First-principles data

An O atom (bonded to 1 In, 2 Ga and 1 Zn; 3.83 Å from the defect) at an O vacancy holding one H (charge -1; as H on metal; the missing O was bonded to 1 In, 1 Ga and 1 Zn; nearest metals In at 1.8 Å, Zn at 1.9 Å, Ga at 2.1 Å, In at 2.7 Å and In at 3.5 Å) in InGaZnO₄ in the amorphous state was studied in LAK on r2SCAN geometries (remark: such values missed their lab check; a learned potential made the glass; it may ionize in a larger cell; metals trap two of the electrons, and in HSE06 such forms are almost never as stable as charge +1), where its nuclear quadrupole coupling constant C_Q of ¹⁷O equals -2.89 MHz.
Within r2SCAN+rVV10, AlN with dual cation substitution by Ca (16.7%) and Zr (16.7%) in the layered-hexagonal (h-BN-type) phase, layers held planar (fully relaxed, single Al₃₂Ca₈Zr₈N₄₈ SQS) is found to have an effective number of nearest neighbors of N of 4.1 and a mean bond length at N sites of 2.017 Å.